First-principles data

PtNiSi$_2$ in P4mm
functional: DFT-r2SCAN
heat of formation: -0.46 eV per atom

Na$_2$LiScCl$_6$ in Fm$\bar{3}$m
functional: DFT-r2SCAN
heat of formation: -2.12 eV per atom

ordered Sc$_{0.5}$Ga$_{0.5}$N in Fd$\bar{3}$m
functional: DFT-PBE
remark: doubtful: it includes the strain energy of another functional's geometry
heat of formation: -0.96 eV per atom

ordered Hf$_{0.4}$Zr$_{0.6}$O$_2$ in C2/m
functional: SevenNet-0 (machine-learned potential)
heat of formation: -3.39 eV per atom